{"formula": "In-Ga-Zn oxide (amorphous, 1:4:1 metal atomic ratio)", "case": "O atom (neighbours Zn at 1.85 Å (which has 4 O), Ga at 2.07 Å (4 O), In at 2.12 Å (5 O), In at 2.13 Å (6 O); 2.95 Å from the defect) at an O vacancy (charge +1; the missing O was bonded to 3 Ga; nearest metals Ga at 1.8 Å, Ga at 2.1 Å, Ga at 3.0 Å, Zn at 3.1 Å and Ga at 3.5 Å)", "xc": "HSE06 on r²SCAN geometries", "remark": "not checked against measurements; a learned potential made the glass; this form is never the stable one in HSE06", "one-third of the trace of the ¹⁷O hyperfine tensor [MHz]": -70.6, "principal ¹⁷O HFCC (smallest in magnitude) [MHz]": -64.1, "¹⁷O hyperfine coupling A_yy (intermediate-magnitude principal value) [MHz]": -64.1, "¹⁷O hyperfine tensor eigenvalue of greatest magnitude [MHz]": -83.5}
{"formula": "a-In-Zn-O (cation ratio In:Zn = 1:2)", "case": "O atom (neighbours In at 2.10 Å (which has 4 O), Zn at 2.10 Å (4 O), In at 2.14 Å (5 O), In at 2.59 Å (5 O); 2.38 Å from the defect) at an O vacancy with one H 2.4 Å away (charge 0; as H on metal; the missing O was bonded to 2 In and 1 Zn; the metals nearest to the vacant site are In at 1.8 Å, Zn at 1.8 Å, In at 2.4 Å, In at 3.1 Å and Zn at 3.7 Å)", "xc": "r2SCAN meta-GGA", "remark": "not checked against measurements; a learned potential made the glass; this form is never the stable one in HSE06", "one-third of the trace of the ¹⁷O hyperfine tensor [MHz]": -46.4, "principal ¹⁷O HFCC (smallest in magnitude) [MHz]": -37.4, "¹⁷O hyperfine coupling A_yy (intermediate-magnitude principal value) [MHz]": -38.1, "¹⁷O hyperfine tensor eigenvalue of greatest magnitude [MHz]": -63.8}
{"formula": "a-In-Zn-O (cation ratio In:Zn = 2:1)", "case": "O atom (neighbours Zn at 1.97 Å (which has 4 O), In at 2.09 Å (3 O), In at 2.31 Å (6 O), In at 2.40 Å (5 O); 3.37 Å from the defect) at an O vacancy with one H 2.7 Å away (charge 0; as H on metal; the missing O was bonded to 3 In; the metals nearest to the vacant site are In at 1.7 Å, Zn at 2.4 Å, In at 2.5 Å, Zn at 2.5 Å and Zn at 3.2 Å)", "xc": "LAK on r²SCAN geometries", "remark": "not checked against measurements; a learned potential made the glass; the structure isn't a minimum in HSE06; it may ionize in a larger cell; this form is never the stable one in HSE06", "one-third of the trace of the ¹⁷O hyperfine tensor [MHz]": -27.5, "principal ¹⁷O HFCC (smallest in magnitude) [MHz]": -15.5, "¹⁷O hyperfine coupling A_yy (intermediate-magnitude principal value) [MHz]": -15.6, "¹⁷O hyperfine tensor eigenvalue of greatest magnitude [MHz]": -51.4}
{"formula": "a-InGaZnO4 at a low density of 5.53 g/cm³", "case": "O atom (neighbours Ga at 1.83 Å (which has 4 O), Ga at 1.83 Å (2 O), Zn at 2.00 Å (4 O); 2.89 Å from the defect) at an O vacancy holding one H (charge 0; as H on metal; the missing O was bonded to 1 Ga and 2 Zn; nearest metals Zn at 1.6 Å, Zn at 1.8 Å, Ga at 2.2 Å, Zn at 3.3 Å and Ga at 3.3 Å)", "xc": "HSE06 on r²SCAN geometries", "remark": "not checked against measurements; a learned potential made the glass; this form is never the stable one in HSE06", "one-third of the trace of the ¹⁷O hyperfine tensor [MHz]": -41.9, "principal ¹⁷O HFCC (smallest in magnitude) [MHz]": -27.6, "¹⁷O hyperfine coupling A_yy (intermediate-magnitude principal value) [MHz]": -27.8, "¹⁷O hyperfine tensor eigenvalue of greatest magnitude [MHz]": -70.2}
{"formula": "amorphous In-Ga-Zn oxide (In:Ga:Zn = 2:3:1)", "case": "O atom (neighbours Ga at 1.82 Å (which has 4 O), Ga at 1.88 Å (3 O), Ga at 1.90 Å (5 O); 2.89 Å from the defect) at an O vacancy with one H 2.3 Å away (charge 0; as H on metal; the missing O was bonded to 2 Ga and 1 Zn; the metals nearest to the vacant site are Ga at 1.6 Å, Zn at 2.6 Å, Ga at 2.9 Å, Zn at 3.4 Å and Ga at 3.4 Å)", "xc": "LAK on r²SCAN geometries", "remark": "not checked against measurements; a learned potential made the glass; this form is never the stable one in HSE06", "one-third of the trace of the ¹⁷O hyperfine tensor [MHz]": -68.5, "principal ¹⁷O HFCC (smallest in magnitude) [MHz]": -57.7, "¹⁷O hyperfine coupling A_yy (intermediate-magnitude principal value) [MHz]": -58.0, "¹⁷O hyperfine tensor eigenvalue of greatest magnitude [MHz]": -89.8}
{"formula": "In-Ga-Zn oxide (amorphous, 1:1:2 metal atomic ratio)", "case": "O atom (neighbours Zn at 1.98 Å (which has 5 O), Zn at 2.03 Å (3 O), Ga at 2.05 Å (5 O), In at 2.09 Å (4 O); 2.38 Å from the defect) at an O vacancy with one H 4.7 Å away (charge 0; as H on metal; the missing O was bonded to 1 In and 2 Zn; the metals nearest to the vacant site are In at 1.6 Å, Zn at 2.2 Å, Zn at 2.4 Å, Zn at 3.1 Å and Ga at 3.4 Å)", "xc": "r2SCAN meta-GGA", "remark": "not checked against measurements; a learned potential made the glass; it may ionize in a larger cell; this form is never the stable one in HSE06", "one-third of the trace of the ¹⁷O hyperfine tensor [MHz]": -46.1, "principal ¹⁷O HFCC (smallest in magnitude) [MHz]": -30.4, "¹⁷O hyperfine coupling A_yy (intermediate-magnitude principal value) [MHz]": -30.6, "¹⁷O hyperfine tensor eigenvalue of greatest magnitude [MHz]": -77.3}
{"formula": "amorphous In-Ga oxide (In:Ga = 1:5)", "case": "O atom (neighbours Ga at 1.85 Å (which has 5 O), Ga at 1.87 Å (5 O), Ga at 1.88 Å (3 O); 5.05 Å from the defect) at an O vacancy holding one H (charge 0; as H on metal; the missing O was bonded to 3 Ga; nearest metals Ga at 2.1 Å, Ga at 2.3 Å, Ga at 2.5 Å, Ga at 3.2 Å and In at 3.4 Å)", "xc": "LAK on r²SCAN geometries", "remark": "not checked against measurements; a learned potential made the glass; this form is never the stable one in HSE06", "one-third of the trace of the ¹⁷O hyperfine tensor [MHz]": -30.4, "principal ¹⁷O HFCC (smallest in magnitude) [MHz]": -20.0, "¹⁷O hyperfine coupling A_yy (intermediate-magnitude principal value) [MHz]": -20.2, "¹⁷O hyperfine tensor eigenvalue of greatest magnitude [MHz]": -51.1}
{"formula": "a-Ga-Zn-O (cation ratio Ga:Zn = 2:1)", "case": "O atom (neighbours Ga at 1.89 Å (which has 4 O), Ga at 1.89 Å (3 O), Zn at 1.97 Å (4 O); 3.04 Å from the defect) at an O vacancy (charge +1; the missing O was bonded to 2 Ga and 1 Zn; nearest metals Ga at 1.8 Å, Zn at 1.9 Å, Ga at 2.2 Å, Ga at 2.7 Å and Zn at 3.3 Å)", "xc": "r2SCAN meta-GGA", "remark": "not checked against measurements; a learned potential made the glass; this form is never the stable one in HSE06", "one-third of the trace of the ¹⁷O hyperfine tensor [MHz]": -43.2, "principal ¹⁷O HFCC (smallest in magnitude) [MHz]": -32.7, "¹⁷O hyperfine coupling A_yy (intermediate-magnitude principal value) [MHz]": -32.8, "¹⁷O hyperfine tensor eigenvalue of greatest magnitude [MHz]": -64.1}
{"formula": "In-Ga-Zn oxide (amorphous, 1:3:2 metal atomic ratio)", "case": "O atom (neighbours Ga at 1.86 Å (which has 3 O), Ga at 1.88 Å (4 O), Zn at 1.96 Å (4 O); 2.74 Å from the defect) at an O vacancy with one H 3.6 Å away (charge 0; as H on metal; the missing O was bonded to 1 Ga and 3 Zn; the metals nearest to the vacant site are Zn at 1.4 Å, Ga at 1.8 Å, Ga at 3.2 Å, Zn at 3.4 Å and Ga at 3.6 Å)", "xc": "r2SCAN meta-GGA", "remark": "not checked against measurements; a learned potential made the glass; this form is never the stable one in HSE06", "one-third of the trace of the ¹⁷O hyperfine tensor [MHz]": -55.2, "principal ¹⁷O HFCC (smallest in magnitude) [MHz]": -44.4, "¹⁷O hyperfine coupling A_yy (intermediate-magnitude principal value) [MHz]": -44.8, "¹⁷O hyperfine tensor eigenvalue of greatest magnitude [MHz]": -76.5}
{"formula": "a-In-Zn-O (cation ratio In:Zn = 1:3)", "case": "O atom (neighbours Zn at 1.91 Å (which has 4 O), Zn at 1.96 Å (4 O), In at 2.07 Å (4 O); 4.51 Å from the defect) at an O vacancy holding one H (charge 0; as H on metal; the missing O was bonded to 2 In and 2 Zn; nearest metals In at 2.0 Å, Zn at 2.1 Å, Zn at 2.3 Å, In at 2.6 Å and Zn at 2.7 Å)", "xc": "HSE06 on r²SCAN geometries", "remark": "not checked against measurements; a learned potential made the glass; it may ionize in a larger cell; this form is never the stable one in HSE06", "one-third of the trace of the ¹⁷O hyperfine tensor [MHz]": -55.2, "principal ¹⁷O HFCC (smallest in magnitude) [MHz]": -43.0, "¹⁷O hyperfine coupling A_yy (intermediate-magnitude principal value) [MHz]": -43.1, "¹⁷O hyperfine tensor eigenvalue of greatest magnitude [MHz]": -79.4}
{"formula": "In-Ga-Zn oxide (amorphous, 1:1:4 metal atomic ratio)", "case": "O atom (neighbours Zn at 1.89 Å (which has 3 O), Zn at 1.95 Å (4 O), Zn at 1.99 Å (4 O), Zn at 2.19 Å (4 O); 2.89 Å from the defect) at an O vacancy with one H 2.2 Å away (charge 0; as H on metal; the missing O was bonded to 4 Zn; the metals nearest to the vacant site are Zn at 1.5 Å, Zn at 2.3 Å, Zn at 2.9 Å, Zn at 3.1 Å and Zn at 3.2 Å)", "xc": "HSE06 on r²SCAN geometries", "remark": "not checked against measurements; a learned potential made the glass; it may ionize in a larger cell; this form is never the stable one in HSE06", "one-third of the trace of the ¹⁷O hyperfine tensor [MHz]": -49.1, "principal ¹⁷O HFCC (smallest in magnitude) [MHz]": -41.0, "¹⁷O hyperfine coupling A_yy (intermediate-magnitude principal value) [MHz]": -41.7, "¹⁷O hyperfine tensor eigenvalue of greatest magnitude [MHz]": -64.6}